Calculated properties

Formula & Space group & Case & expt. & Method & Result \\
\hline
CoPd & No. 187 & - & Pd0.5Co0.5 (alloy): band gap 0 eV (metallic, no gap) & r2SCAN & calculated VBM–CBM gap 0.00 eV \\
LuGaO3 & P63/mmc & -0.8% biaxial strain in the (11-20) plane & - & PBE & strain component in the direction normal to (112̄0) 0.803 % \\